First-principles data

Compound  Space group  Case  Method  Result
potassium sodium silver oxide K4NaAg3O4  I-42m  -  DFT-r2SCAN  V/N 17 Å³ per atom
Nb3MoRu2  Cmmm  -  PET-MAD-S 1.6 (machine-learned potential)  modulus of rigidity (Hill average) 91.01 GPa; polycrystalline Young's modulus (Hill) 235.4 GPa; Poisson's ratio ν_H in the Hill approximation 0.293; v_L (polycrystal) 5.615 km s⁻¹; polycrystalline shear wave velocity 3.036 km s⁻¹; Debye temperature from elastic constants 398.9 K
TlGaSSe  P63mc  +3.6% biaxial strain in (0001), no Poisson relaxation  SCAN+rVV10  theoretical band gap E_g 0.3 eV
beryllium zinc sulfide BeZnS2  R3m  -0.8% equibiaxial strain in (0001)  DFT-PBEsol  ΔE vs. the undeformed cell 1.456 meV atom⁻¹; mean in-plane normal stress in the tension-positive convention -1.459 GPa